According to PBEsol on HSE06 geometries, a substitutional osmium impurity at the indium site in cubic indium oxide (charge +3, spin 1, on the In site with 6 O at a mean 2.19 Å, about C2 symmetry, nucleus: In with 6 O at 2.08 to 2.43 Å, 3.43 Å from the atom with the most spin, mean of 2 alike) (remark: the isotropic part lacks core polarization) has an isotropic part of the ¹¹⁵In hyperfine interaction of 38.5 MHz and an anisotropic ¹¹⁵In hyperfine interaction constant b (A∥ = a + 2b) of 1.60 MHz.
According to HSE06, an indium-on-phosphorus antisite defect in indium phosphide (charge +3, spin 1/2, about Cs symmetry, nucleus: In with 4 P at 2.54 to 2.57 Å, 6.52 Å from the atom with the most spin, mean of 2 alike) (remark: this charge is never the stable one; the isotropic part lacks core polarization) has an isotropic part of the ¹¹⁵In hyperfine interaction of 15.4 MHz and an anisotropic ¹¹⁵In hyperfine interaction constant b (A∥ = a + 2b) of 4.30 MHz.